Computed values

rev-vdW-DF2 predicts that the surface reaction CH2CH(CH2)O(ads) + O(ads) → CH2CH(CH)O(ads) + OH(ads) on Mo(321) has a dTS(C-H), breaking bond of 1.63 angstrom, a TS H···O distance (bond formation) of 1.29 angstrom, an abs(ν_imag) at the TS, rigid slab of 1537 1/cm, a q_Bader(ads) at the TS of -2.48 e and a ΔE_ZPE‡ for the forward reaction of -0.14 eV. rev-vdW-DF2 gives the reaction Ir(MeCp)(chd)* → Ir(cyclo[CH2CHCHCHCHCH])(MeCp)* + H* on Ir(211) (chd: 1,3-cyclohexadiene) (remark: DFT didn't follow the whole path) a dTS(C-H), breaking bond of 1.11 angstrom, an abs(ν_imag) at the TS, rigid slab of 71 1/cm, a q_Bader(ads) at the TS of -0.19 e and a ΔE_ZPE‡ for the forward reaction of -0.03 eV. rev-vdW-DF2 gives the surface reaction CH3C(C)C(CH2)O(ads) + O(ads) → CH3C(C)C(CH)O(ads) + OH(ads) on Ru(0001) a dTS(C-H), breaking bond of 1.51 angstrom, a TS H···O distance (bond formation) of 1.14 angstrom, an abs(ν_imag) at the TS, rigid slab of 1092 1/cm, a q_Bader(ads) at the TS of -1.64 e and a ΔE_ZPE‡ for the forward reaction of -0.18 eV. rev-vdW-DF2 predicts that the bond scission of adsorbed CH2CHCH2 that gives CH2CHCH* and H* on rhodium (111) has a dTS(C-H), breaking bond of 1.60 angstrom, an abs(ν_imag) at the TS, rigid slab of 774 1/cm, a q_Bader(ads) at the TS of -0.22 e and a ΔE_ZPE‡ for the forward reaction of -0.16 eV. rev-vdW-DF2 gives the bond scission of adsorbed CH3C(CH3)N that gives CH3C(CH2)N* and H* on cobalt (0001) a dTS(C-H), breaking bond of 1.55 angstrom, an abs(ν_imag) at the TS, rigid slab of 992 1/cm, a q_Bader(ads) at the TS of -0.79 e and a ΔE_ZPE‡ for the forward reaction of -0.16 eV. rev-vdW-DF2 gives *C2H5 → *CH3CH + *H on Al3Ti(110) (Al-terminated) a dTS(C-H), breaking bond of 1.70 angstrom, an abs(ν_imag) at the TS, rigid slab of 780 1/cm, a q_Bader(ads) at the TS of -1.72 e and a ΔE_ZPE‡ for the forward reaction of -0.19 eV. rev-vdW-DF2 gives CH3NCH2_ads → CH3NCH_ads + H_ads on aluminum-terminated theta-phase CuAl2(001) a dTS(C-H), breaking bond of 1.69 angstrom, an abs(ν_imag) at the TS, rigid slab of 462 1/cm, a q_Bader(ads) at the TS of -1.61 e and a ΔE_ZPE‡ for the forward reaction of -0.16 eV.